Computed values

With GGA-PBEsol, we obtain for ordered Cd0.5Zn0.5GeP2 (I-4) a volume of 20.9 Å³ per atom.